Computed values

crystal, symmetry, method, remark, combined area of the spin-up and spin-down Fermi surfaces [Å⁻²], mean Fermi velocity v_F [×10⁵ m/s], N(E_F) [states/(eV atom)]
orthorhombic WAlB (tungsten aluminium boride), No. 63, DFT (PBEsol), not checked against measurements, 14.0, 5.55, 0.194